Computed values

Formula; System; Method; Remark; log10(θ) at adsorption-desorption equilibrium for the intact molecule, 250 °C, reactions ignored
methylated amorphous SiO2 with 2.8 Si-CH3/nm² and 1.4 OH/nm² (model of SiOCH); (dimethylamino)trimethylsilane adsorbed, 1.45 nm² supercell, gas pressure 10 Pa; transition-state theory on ωB97M-V//r2SCAN+rVV10; "not checked against measurements; one patch of a glass that a learned potential made; the slab may have a lower form"; -6.9
bare (110) face of tungsten; "bis(cyclopentadienyl)dihydridomolybdenum adsorbed on a full inhibitor layer of acetylacetone (enol) (bound by Hacac → C5H7O2* + ½ H2; 2.7 per nm²), less one molecule per cell,, 1.48 nm² supercell, gas pressure 10 Pa"; transition-state theory on optB88-vdW//r2SCAN+rVV10; "not checked against measurements; with estimated vibrations"; 0.0
a-Si3N4 with 4.3 NH2/nm² and 4.3 NH/nm²; imidazole adsorbed, 1.16 nm² supercell, gas pressure 10 Pa; transition-state theory on r2SCAN+rVV10; "not checked against measurements; one patch of a glass that a learned potential made; the slab has a lower form"; -4.5
bare (0001) face of ruthenium; "tricarbonyl(trimethylenemethane)ruthenium adsorbed on a full inhibitor layer of iodoethane (bound by EtI → C2H4* + I* + ½ H2; 2.5 per nm²), 1.57 nm² supercell, gas pressure 10 Pa"; transition-state theory on r2SCAN+rVV10; "not checked against measurements; with estimated vibrations"; -7.9